Calculated properties

KRbAl2S4 (space group Pm) by SG4 (remark: doubtful: the cell and its end members may not have kept one structure) → ΔE_mix vs. Ama2 RbAlS2 and Ama2 KAlS2 0.530 meV/atom